With r2SCAN+rVV10, we obtain for one CO molecule in non-crystalline SiO2 (at one cell's lowest site, centred 3.07 Å from the nearest atom of the undisturbed glass, closest contact C to O 3.04 Å) (remark: not checked against measurements; a learned potential made the glass) a solution energy (from the free gas, negative if bound) of -0.30 eV and a zero-point correction to the solution energy of 0.02 eV.

With RPBE on r2SCAN geometries, we obtain for Au at an interstitial site in hafnium(III) nitride (space group Fm-3m, no. 225) (remark: not checked against measurements; it pushes an atom of N off its site) a solution energy (against bulk Au) of 9.82 eV.

With r2SCAN meta-GGA, we obtain for Hf on Al's site in TiAl3 (space group I4/mmm) (the lowest of the inequivalent sites, rich limits set by the pure elements or spontaneous vacancies, ignoring other compounds) (remark: not checked against measurements) a solution energy (Ti-rich, Hf from bulk Hf) of -0.04 eV and a solution energy (Al-rich, Hf from bulk Hf) of 0.54 eV.

Calculations on H bound to the Al vacancy in IrAl (space group Pm-3m, no. 221) (H next to 2 Ir, including the vacancy's formation, H taken from H2 gas, removed Al referred to the pure element) with PBEsol on rescaled r2SCAN geometries (remark: not checked against measurements; the real crystal is probably full of vacancies, unlike this ideal one) yield a solution energy (without zero-point energy) of 2.00 eV and a solution energy (with zero-point energy from r2SCAN) of 2.04 eV.

With DD-PBE0 on r2SCAN geometries, we obtain for an additional lithium atom in an amorphous SiBCN matrix containing 8% hydrogen (charge +1, Fermi level at mid-gap, mean over cells' lowest sites) (remark: not checked against measurements; the glass is a bond-switching model; the guest binds to a flaw of the glass in some cells; the glass settled further in some cells) a solution energy (against a free Li atom) of -3.19 eV.

With PBEsol on r2SCAN geometries, we obtain for Co replacing Zr in zirconium boride (space group P6/mmm, no. 191) (remark: not checked against measurements; may not be converged with the cell's size) a solution energy (against bulk Co and bulk Zr) of 4.90 eV.

With r2SCAN on r2SCAN+rVV10 geometries, we obtain for one H2 molecule in non-crystalline Al3O3N (at one cell's lowest site, centred 2.21 Å from the nearest atom of the undisturbed glass, closest contact H to O 2.04 Å) (remark: not checked against measurements; a learned potential made the glass; for the intact gas, which may also react with the glass) a solution energy (from the free gas, negative if bound) of 0.71 eV.

Calculations on H bound to the O vacancy in ruthenia (space group P42/mnm, no. 136) (H next to 3 Ru and 1 O, including the vacancy's formation, H taken from H2 gas, removed O referred to the pure element) with RPBE on rescaled r2SCAN geometries (remark: not checked against measurements; run without spin, though r2SCAN would give the crystal moments) yield a solution energy (without zero-point energy) of 2.22 eV and a solution energy (with zero-point energy from r2SCAN) of 2.27 eV.

Calculations on one triplet O2 molecule in non-crystalline HfSiO4 (at one cell's lowest site, centred 3.1 Å from the nearest atom of the undisturbed glass, closest contact O to Hf 2.78 Å) with r2SCAN+rVV10 (remark: not checked against measurements; a learned potential made the glass; bonds of the glass change; the search can miss sites where the gas takes an electron or reacts) yield a solution energy (from the free gas, negative if bound) of -0.41 eV and a zero-point correction to the solution energy of 0.02 eV.

With r2SCAN+rVV10 on r2SCAN geometries, we obtain for an extra indium atom in a low-density model of amorphous SiO2 (charge 0, mean over cells' lowest sites) (remark: not checked against measurements; the glass is a bond-switching model) a solution energy (against bulk In) of 2.05 eV and a solution energy (against a free In atom) of -0.60 eV.

Calculations on Ru replacing Ni in nickel monosilicide (space group Pnma, no. 62) with optB86b-vdW on r2SCAN geometries (remark: not checked against measurements) yield a solution energy (against bulk Ru and bulk Ni) of -0.05 eV.

With r2SCAN on r2SCAN+rVV10 geometries, we obtain for one HCl molecule in Si22C22O33H66 supercell representing low-k OSG (SiCOH) with one terminal methyl per Si (at one cell's lowest site, centred 2.7 Å from the nearest atom of the undisturbed glass, closest contact H to O 1.80 Å) (remark: not checked against measurements; the glass is a bond-switching model) a solution energy (from the free gas, negative if bound) of -0.28 eV.